formula  space group  case  functional  remark  density of states within about 0.4 eV of the Fermi level [states/eV per atom]
RuIrO4  Pmn21  +2.4% biaxial strain parallel to (001)  MS1  doubtful: the average over energy may be far from the value at the Fermi level itself, and can even change the other way  0.438